Calculated properties

MgCdSn2S4 (Amm2) | MACE-MPA-0 (machine-learned potential) | formation energy: -0.61 eV/atom
PdMg4O6 (R-3c) | PBEsol (remark: doubtful: it includes the strain energy of another functional's geometry) | formation energy: -1.92 eV/atom
VTaSe5 (I4mm) | PBEsol | formation energy: -0.17 eV/atom
SnZnO2 (P4mm) | LDA | formation energy: -1.40 eV/atom
AlPd3Ti2Cl2 (I-4m2) | LDA (remark: doubtful: it includes the strain energy of another functional's geometry) | formation energy: -0.78 eV/atom
La2Li2Si3O10 (I4/mmm) | MACE-MPA-0 (machine-learned potential) | formation energy: -2.87 eV/atom
In3AlGa2P6 (P31m) | SCAN | formation energy: -0.40 eV/atom
Ti8C5 (R-3m) | r2SCAN | formation energy: -0.90 eV/atom
VTa2C3 (Immm) | r2SCAN | formation energy: -0.65 eV/atom
ZrHfGeO6 (P3m1) | PBEsol (remark: doubtful: it includes the strain energy of another functional's geometry) | formation energy: -2.67 eV/atom
ordered Hf0.5Zr0.5S2 (P-4m2) | r2SCAN | formation energy: -1.56 eV/atom
Ni2TlF6 (P42/mnm) | PBE+U | formation energy: -2.17 eV/atom